Calculated properties

Mg2HgZnTe2S2 in Fmm2
functional: DFT-r2SCAN
mean distance from Te to its 4 nearest neighbours: 2.732 Å

BeZnTe2 in Cm
functional: DFT-r2SCAN
mean distance from Te to its 4 nearest neighbours: 2.551 Å

monoclinic CuAlSTe in Cc, monoclinic
functional: DFT-r2SCAN
mean distance from Te to its 4 nearest neighbours: 2.601 Å

monoclinic Ag2Al2TeSe3 in Pm, monoclinic
functional: DFT-r2SCAN
mean distance from Te to its 4 nearest neighbours: 2.702 Å
mean distance from Se to its 4 nearest neighbours: 2.553 Å

FrLiHgTeSe in C2221
functional: DFT-r2SCAN
mean distance from Te to its 4 nearest neighbours: 2.887 Å